Compound, Method, Remark, Result
"V_O + 1H defect complex in low-density a-InGaZnO4, ρ = 5.24 g cm⁻³", r²SCAN, "a learned potential made the glass; not checked against measurements; the RPA puts such levels lower in energy; some of its traps are shallow in r2SCAN, and may ionise in a larger cell", "standard deviation of the (+1/-1) charge transition level over sites 0.23 eV; SD of the (+1/-1) CTL over sites, with any downhill hop taken in both charge states 0.22 eV"
Cl_O in amorphous In-Ga oxide (In:Ga = 3:1), r²SCAN, "a learned potential made the glass; not checked against measurements; some sites trap no further electrons; some of its traps are shallow in r2SCAN, and may ionise in a larger cell", standard deviation of the (+1/-1) charge transition level over sites 0.41 eV